Compound, System, Theory, Remark, Result
amorphous 1:1:2 indium-gallium-zinc oxide, "O atom (bonded to 2 Ga and 1 Zn; 3.88 Å from the defect) at interstitial H (charge -1; as a hydroxyl; nearest metals Zn at 2.4 Å, Zn at 2.5 Å, Zn at 2.5 Å, Ga at 2.5 Å and Zn at 2.9 Å)", r2SCAN, "such values missed their lab check; a learned potential made the glass; it may ionize in a larger cell; metals trap two of the electrons, and in HSE06 such forms are almost never as stable as charge +1", NQCC C_Q for ¹⁷O 5.36 MHz; quadrupolar asymmetry parameter ηQ 0.19
amorphous 3:2:1 indium-gallium-zinc oxide, "O atom (bonded to 2 In and 1 Zn at 1.94 to 2.08 Å), no defects, quench #4", r2SCAN with semicore states, such values missed their lab check; a learned potential made the glass, NQCC C_Q for ¹⁷O 5.80 MHz
amorphous 5:1:3 indium-gallium-zinc oxide, "O atom (bonded to 2 In and 2 Zn; 3.43 Å from the defect) at an O vacancy holding one H (charge -1; as H on metal; the missing O was bonded to 2 In and 2 Zn; nearest metals Zn at 1.7 Å, Zn at 2.0 Å, In at 2.3 Å, In at 2.4 Å and Ga at 3.5 Å)", r2SCAN, "such values missed their lab check; a learned potential made the glass; it may ionize in a larger cell; metals trap two of the electrons, and in HSE06 such forms are almost never as stable as charge +1", NQCC C_Q for ¹⁷O 1.42 MHz; quadrupolar asymmetry parameter ηQ 0.76
amorphous ternary oxide containing gallium and zinc in a mole ratio of 1 to 5, "O atom (bonded to 1 Ga and 2 Zn; 3.44 Å from the defect) at interstitial H (charge -1; as a hydroxyl; nearest metals Zn at 2.4 Å, Ga at 2.4 Å, Zn at 2.5 Å, Zn at 2.7 Å and Zn at 2.7 Å)", LAK on r2SCAN geometries, "such values missed their lab check; a learned potential made the glass; metals trap two of the electrons, and in HSE06 such forms are almost never as stable as charge +1; includes a lasting rearrangement of the glass", NQCC C_Q for ¹⁷O 3.50 MHz
amorphous Ga-Zn oxide (Ga:Zn = 1:2), "O atom (bonded to 1 Ga and 3 Zn; 2.95 Å from the defect) at an O vacancy (charge 0; the missing O was bonded to 2 Ga and 1 Zn; nearest metals Zn at 1.5 Å, Ga at 1.9 Å, Ga at 2.4 Å, Zn at 3.2 Å and Zn at 3.4 Å)", r2SCAN, such values missed their lab check; a learned potential made the glass, NQCC C_Q for ¹⁷O -2.63 MHz; quadrupolar asymmetry parameter ηQ 0.23
amorphous ternary oxide containing gallium and zinc in a mole ratio of 2 to 1, "O atom (bonded to 1 Ga and 3 Zn; 3.66 Å from the defect) at interstitial H (charge -1; as H on metal; nearest metals Ga at 1.6 Å, Ga at 2.7 Å, Zn at 2.8 Å, Zn at 3.0 Å and Ga at 3.0 Å)", HSE06 on r2SCAN geometries, such values missed their lab check; a learned potential made the glass; usually not the lowest form at this charge; includes a lasting rearrangement of the glass, NQCC C_Q for ¹⁷O -2.31 MHz
amorphous ternary oxide containing indium and gallium in a mole ratio of 3 to 1, "O atom (bonded to 4 In; 2.63 Å from the defect) at an O vacancy holding two H (charge +2; as one H on metal and a hydroxyl; the missing O was bonded to 3 In and 1 Ga; nearest metals In at 2.1 Å, Ga at 2.2 Å, In at 2.2 Å, In at 2.5 Å and In at 3.4 Å)", r2SCAN, such values missed their lab check; a learned potential made the glass, NQCC C_Q for ¹⁷O -2.91 MHz; quadrupolar asymmetry parameter ηQ 0.25
amorphous ternary oxide containing indium and gallium in a mole ratio of 2 to 1, "O atom (bonded to 3 In and 1 Ga; 2.83 Å from the defect) at two interstitial H from a split H2 (charge 0; as one H on metal and a hydroxyl; the metals nearest to either H are In at 1.7 Å, Ga at 2.5 Å, In at 2.7 Å, In at 2.8 Å and In at 3.0 Å)", r2SCAN, such values missed their lab check; a learned potential made the glass, NQCC C_Q for ¹⁷O -1.45 MHz; quadrupolar asymmetry parameter ηQ 0.61